Calculated properties

Q: What does PBEsol give for neutral V_F (site 2 of 3) in rhombohedral ordered Na₀.₈Li₀.₂F (#166) (30-atom host supercell)?
A: The mean outward shift of the defect site's first shell of neighbours is 0.080 Å and the largest shift of a host atom is 0.085 Å.

Task: estimate the PBE result for a neutral Al vacancy (site 2 of 2) in GaAl4N5 (C2/m) (30-atom cell).
Answer: mean outward shift of the defect site's first shell of neighbours 0.123 Å and largest shift of a host atom 0.143 Å

Q: What does PBE give for neutral V_Al in trigonal Ti₄Al₂CN (#164) (32-atom host supercell)?
A: The mean outward shift of the defect site's first shell of neighbours is -0.001 Å and the largest shift of a host atom is 0.039 Å.

Task: estimate the PBEsol result for neutral Hf_Ti in tetragonal HfTi₂N₃ (#139) (30-atom host supercell).
Answer: mean outward shift of the defect site's first shell of neighbours 0.029 Å and largest shift of a host atom 0.038 Å

Q: What does PBEsol give for neutral V_As (site 2 of 3) in monoclinic ordered BeSiAs₁.₅P₀.₅ (#6) (32-atom host supercell)?
A: The mean outward shift of the defect site's first shell of neighbours is 0.046 Å and the largest shift of a host atom is 0.433 Å.

Q: What does LDA give for neutral V_Al (next to 2 As and 2 Sb) in orthorhombic Al₃AsSb₂ (#44) (30-atom host supercell)?
A: The mean outward shift of the defect site's first shell of neighbours is -0.257 Å and the largest shift of a host atom is 0.347 Å.

Task: estimate the PBEsol result for neutral V_N (next to 1 In and 5 Sc) in tetragonal ordered Sc₀.₅In₀.₅N (#129) (32-atom host supercell).
Answer: mean outward shift of the defect site's first shell of neighbours 0.043 Å and largest shift of a host atom 0.282 Å

Task: estimate the r²SCAN result for neutral Th_Na in hexagonal Na₂ThF₆ (#189) (27-atom host supercell).
Answer: mean outward shift of the defect site's first shell of neighbours 0.209 Å and largest shift of a host atom 0.779 Å